Computed values

Measurements on C (Fd-3m) find a band gap of 5.3 eV (diamond, 300 K). cubic diamond (carbon) was studied in DD-RSH-CAM, where its calculated E_gap equals 5.65 eV.